Simulation summary

monoclinic Cu2HfTeS2 [C2/m] | r²SCAN | net spin moment: 0.00 μB per atom